First-principles data

According to r²SCAN, RbKSn2Bi2 [P3m1] has a lattice constant a of 4.559 Å and a lattice constant c of 13.33 Å.